Calculated properties

r²SCAN predicts that InS (Pnnm) (-3% uniaxial strain along [100]) has a hole mass (harmonic mean over directions) of 0.475 m_e, an energy relative to the unstrained cell of 0.975 meV/atom and a uniaxial stress, positive in tension of -0.381 GPa.